We ran Stillinger-Weber (force field) on ordered Cd0.5Zn0.5S (space group Ima2) (-4.5% biaxial strain in the (100) plane) and found that its E_strain is 44.24 meV/atom and its mean in-plane normal stress in the tension-positive convention is -7.637 GPa.
We ran PBE on Ni2MnGa (space group Fm-3m) and found that its cell volume per atom is 12.2 A^3/atom.
When ordered GaSb0.8As0.2 (space group R3m) is calculated with PET-OMat-S (machine-learned potential), the heat of formation is -0.16 eV/atom.
We ran PBEsol on SnPtS2Te2 (space group P2/m) (-1.5% biaxial strain in the (001) plane) and found that its ε_⊥ (normal to the (001) plane) is 1.121 %.